DFT results

r2SCAN meta-GGA run on boron nitride, diffusion of interstitial potassium, zinc-blende, q=+1 (remark: this method missed its lab check) finished: migration energy for three-dimensional diffusion = 1.49 eV
r2SCAN meta-GGA run on Sc6IrSb2 (P-62m), (10-10) surface, ending in Sc over Sb finished: sphere-integrated magnetisation of the outermost scandium atoms = 0.19 μB
r2SCAN meta-GGA run on Hf3GeO8 (P-43m), neutral V(Hf) defect, Hf-rich finished: unrelaxed E_form = 19.01 eV, total magnetic moment change ΔM = 2 μB
r2SCAN with HSE06 band edges run on type-II clathrate germanium, In(Ge) defect, Wyckoff position 96g (0.07, 0.07, 0.37) finished: 0–0 transition energy for electron capture starting from charge state 0 = 0.81 eV, Franck–Condon relaxation energy on electron trapping by the 0 charge state = 0.10 eV, ⟨ħω⟩ (e⁻ capture, initial q = 0) = 22 meV, lower-bound Huang-Rhys factor for capture of an electron by the defect with charge 0 = 4.4, classical barrier height Eb for radiationless electron capture at defect charge 0 = 1.31 eV, emission peak energy for radiative electron capture in charge state 0 = 0.71 eV
r2SCAN+rVV10 with HSE06 band edges run on ordered Hg0.5Zn0.5Te (P-4m2), Co(Zn) defect, growth conditions most conducive to defect formation finished: formation energy at the VBM for charge state +2 = 1.25 eV, formation energy at the VBM for charge state 0 = 0.32 eV, formation energy at the VBM for charge state -1 = 1.28 eV, formation energy at the VBM for charge state -2 = 3.21 eV
r2SCAN with HSE06 band edges run on Ge2ON2 (Cmc21), N on Ge's site finished: charge-state transition level (+/0) referenced to the VBM = 2.32 eV, charge-state transition level (+/0) under the CBM = 2.11 eV, charge-state transition level (0/-) referenced to the VBM = 2.43 eV, charge-state transition level (0/-) under the CBM = 2.00 eV, charge-state transition level (-/2-) referenced to the VBM = 3.80 eV, charge-state transition level (-/2-) under the CBM = 0.63 eV
r2SCAN+rVV10 with HSE06 band edges run on thulium oxyiodide (P4/nmm), H(i) defect, growth conditions most conducive to defect formation finished: formation energy ΔEf with the Fermi level at the center of the bandgap = 2.58 eV
r2SCAN+rVV10 with HSE06 band edges run on C20H14N2O8 (P-1), V(H) defect, 2i site at (0.38, 0.3, 0.01), in equilibrium with the host's decomposition products (remark: further charges may be stable) finished: formation energy at the VBM for charge state 0 = 1.53 eV, formation energy at the VBM for charge state -1 = 3.02 eV
r2SCAN meta-GGA run on cubic Laves phase TaCr2(100), Ta termination above 2 Cr and, on the other side, 2 Cr termination above Ta finished: mean E_surf = 3.63 J/m2, mean surface stress (fxx + fyy)/2 (tension positive) = 3.5 N/m
r2SCAN meta-GGA run on Y3NiPt2Zn3(0001) (P-62m), Pt2Zn3 termination above Y3Ni finished: electron work function = 4.1 eV
r2SCAN meta-GGA run on ThCr2B6(100) (Immm), ThCr2B6 termination above ThCr2B6 finished: electron work function = 4.3 eV
r2SCAN with HSE06 band edges run on monoclinic zirconia, P(Zr) defect finished: photoluminescence linewidth at room temperature for recombination of a valence-band hole with the defect in charge state -1 = 0.74 eV
r2SCAN meta-GGA run on La2Ni4GaP3 (P-4m2), (112) surface, ending in NiP over La2Ni2GaP finished: electron work function = 3.5 eV
r2SCAN with HSE06 band edges run on aluminum vanadate (P-1), Al(V) defect, on the 2i (0.2, 0.1, 0.84) site (remark: further charges may be stable) finished: number of unpaired electrons per defect of charge +1 = 1, number of unpaired electrons per defect of charge -1 = 1, number of unpaired electrons per defect of charge -2 = 0.00
r2SCAN meta-GGA run on Ca5P3F(10-10) (P63/mcm), P termination above Ca, from the bulk band edges finished: ionisation energy = 4.0 eV
r2SCAN+rVV10 run on 1T-HfS2 (P-3m1), neutral Hf vacancy, Hf-rich finished: formation enthalpy = 8.3 eV
r2SCAN meta-GGA run on Ta0.5W0.5 (Im-3m), random alloy finished: mean separation between nearest-neighbor tantalum atoms = 2.83 Å, mean Ta–W NN distance = 2.79 Å, mean separation between nearest-neighbor tungsten atoms = 2.77 Å
r2SCAN with HSE06 band edges run on CuSi2P3 (Cc), vanadium-on-copper substitution, growth conditions most conducive to defect formation finished: formation energy at the VBM for charge state +2 = 1.16 eV, formation energy at the VBM for charge state +1 = 1.24 eV, formation energy at the VBM for charge state 0 = 2.01 eV, formation energy at the VBM for charge state -1 = 3.28 eV
r2SCAN meta-GGA run on ferroelectric orthorhombic hafnium oxide, Y(Hf)–La(Hf) complex (remark: the host may rearrange around La_Hf–Y_Hf(+1)) finished: charge-state transition level (+/0) referenced to the VBM = -0.05 eV
r2SCAN with HSE06 band edges run on ZnTaO3F (P-1), Li on Zn's site (remark: further charges may be stable) finished: 0–0 transition energy for electron capture starting from charge state 0 = 4.74 eV, Franck–Condon relaxation energy on electron trapping by the 0 charge state = 1.42 eV, ⟨ħω⟩ (e⁻ capture, initial q = 0) = 68 meV, lower-bound Huang-Rhys factor for capture of an electron by the defect with charge 0 = 21.0, classical barrier height Eb for radiationless electron capture at defect charge 0 = 1.94 eV, emission peak energy for radiative electron capture in charge state 0 = 3.32 eV
r2SCAN with HSE06 band edges run on BiRhS (P213), V(Rh) defect (remark: further charges may be stable) finished: charge-state transition level (+/-) referenced to the VBM = 0.18 eV, charge-state transition level (+/-) under the CBM = 0.76 eV, charge-state transition level (-/2-) referenced to the VBM = 0.58 eV, charge-state transition level (-/2-) under the CBM = 0.36 eV, charge-state transition level (2-/3-) referenced to the VBM = 0.72 eV, charge-state transition level (2-/3-) under the CBM = 0.22 eV
r2SCAN meta-GGA run on Sr4Zn3F14(11-20) (P-62m), F termination above F and 2 Zn, from the bulk band edges finished: electron affinity (EA) = 2.7 eV
r2SCAN meta-GGA run on CaF2 (Fm-3m), Ga migration by the vacancy mechanism, fluorite-type, on Ca's site, paired with a vacancy of Ca, charge -1 finished: migration barrier in all three dimensions = 1.66 eV
HSE06 hybrid DFT run on LSO (P21/c), C(O) defect, Wyck. 4e, frac. coords [0.29, 0.06, 0.3] finished: charge-state transition level (4+/3+) referenced to the VBM = 1.43 eV, charge-state transition level (4+/3+) under the CBM = 4.92 eV, charge-state transition level (3+/2+) referenced to the VBM = 2.08 eV, charge-state transition level (3+/2+) under the CBM = 4.27 eV, charge-state transition level (-/2-) referenced to the VBM = 4.26 eV, charge-state transition level (-/2-) under the CBM = 2.09 eV